hydroxylated α-cristobalite SiO$_2$(101) (4.9 OH/nm², single silanols), etch step (*O)3Ti(OH) + HF(g) → (*O)3TiF + H2O(g) (HF replacing OH; Ti in place of the reacting Si atom), 1.63 nm² cell by HSE06-D3(BJ)//r²SCAN+rVV10 with a CCSD(T) cluster correction (remark: r2SCAN+rVV10 missed its lab check on barriers; a higher saddle may lie on the way; the saddle covers only a later part of the step) -> reaction barrier relative to the initial structure of the pathway 0.13 eV, transition-state energy relative to the separated reactants -0.86 eV, overall activation energy (maximum energy rise from any state to any later state, desorption included) 0.69 eV
2×1-reconstructed Si(100) with both atoms of each dimer terminated by one H apiece, reaction Si-H* + Hf(MeCp)2Me(OMe) → Si-Hf(MeCp)2Me* + MeOH (Hf(MeCp)2Me(OMe) = methoxo(methyl)bis(methylcyclopentadienyl)hafnium), 1.18 nm² cell by HSE06-D3(BJ)//r²SCAN+rVV10 (remark: r2SCAN+rVV10 missed its lab check on barriers; a lower path may exist; the saddle may be that of another motion) -> E$_a$ from the adsorbed state 1.23 eV, transition-state energy relative to the separated reactants 0.39 eV